First-principles data

Cu18 O36 Rh1 Sc17 (P-3m1) by r2SCANh -> net magnetic moment 0.0 μB per atom
CaAcHg2 (Fm-3m) by r2SCAN -> net magnetic moment 0.0 μB per atom
Ag1 P2 Sc1 Se6 (P-31c) by r2SCAN+D4 -> net magnetic moment 0.0 μB per atom
Ba2 Ga1 Ni2 (P-3m1) by r2SCAN+rVV10 (remark: the magnetic order is undecided) -> net magnetic moment 0.1 μB per atom
Al2 Cr1 Li3 O6 (C2/m) by r2SCAN -> net magnetic moment 0.0 μB per atom
Sr2Pd2Sn (Fdd2) by r2SCAN+rVV10 -> net magnetic moment 0.0 μB per atom
Mg1 Te4 Zn3 (P-43m) by r2SCAN -> net magnetic moment 0.0 μB per atom
Be1 Hg3 Se4 (I-42m) by r2SCAN -> net magnetic moment 0.0 μB per atom